First-principles data

Within transition-state theory on rev-vdW-DF2//r²SCAN+rVV10, bis(acetylacetonato)dioxomolybdenum adsorbed on a full inhibitor layer of acetylacetone (enol) (bound by Hacac + NH2* → C5H7O2* + NH3; 3.4 per nm²) on amorphous Si3N4 with 4.3 NH2 and 4.3 NH per nm² (1.16 nm² cell, gas at 10 Pa) (remark: not checked against measurements; crowded by its periodic images; one patch of a glass that a learned potential made; the slab has a lower form; with estimated vibrations) is found to have a log10 of the equilibrium fractional coverage by the intact molecule, ignoring reactions (250 °C) of -6.3. Within transition-state theory on optB88-vdW//r²SCAN+rVV10, MoO2Cl2 adsorbed on a full inhibitor layer of bis(dimethylamino)dimethylsilane (bound by SiMe2(NMe2)2 + H* → SiC4H12N* + C2H7N; 1.8 per nm²) on amorphous Al₂O₃ with 7.2×10¹⁴ OH/cm² (in-plane cell area 1.11 nm², pressure of the gas 10 Pa) (remark: not checked against measurements; one patch of a glass that a learned potential made; the slab has a lower form; with estimated vibrations) is found to have a log10 of the equilibrium fractional coverage by the intact molecule, ignoring reactions (400 °C) of -2.9. (cyclopentadienyl)indium adsorbed on amorphous SiO2 with 4.1 OH per nm² (1.45 nm² cell, gas at 10 Pa) was studied in transition-state theory on r²SCAN+rVV10 (remark: not checked against measurements; one patch of a glass that a learned potential made; the reference surface relaxed to a lower form; the slab has a lower form), where its log10 of the equilibrium fractional coverage by the intact molecule, ignoring reactions (250 °C) equals -4.6. HfCl4 adsorbed on a full inhibitor layer of pivalic acid (bound by tBuCOOH → C5H9O2* + ½ H2; 3.8 per nm²) on clean (0001) surface of ruthenium (in-plane cell area 1.57 nm², pressure of the gas 10 Pa) was studied in transition-state theory on r²SCAN+rVV10 (remark: not checked against measurements; with estimated vibrations), where its log10 of the equilibrium fractional coverage by the intact molecule, ignoring reactions (250 °C) equals -7.9. Tricarbonyl(trimethylenemethane)ruthenium adsorbed on a full inhibitor layer of aniline (bound by aniline → C6H6N* + ½ H2; 4.5 per nm²) on bare TiN(100) (1.78 nm² cell, gas at 10 Pa) was studied in transition-state theory on r²SCAN+rVV10 (remark: not checked against measurements; its electronic state is in doubt; with estimated vibrations), where its log10 of the equilibrium fractional coverage by the intact molecule, ignoring reactions (250 °C) equals -10.4. Within transition-state theory on rev-vdW-DF2//r²SCAN+rVV10, tetrakis(dimethylamido)hafnium adsorbed on a full inhibitor layer of benzotriazole (bound by benzotriazole → C6H5N3*; 2.0 per nm²) on bare W(110) (1.48 nm² cell, gas at 10 Pa) (remark: not checked against measurements; with estimated vibrations) is found to have a log10 of the equilibrium fractional coverage by the intact molecule, ignoring reactions (250 °C) of -7.0.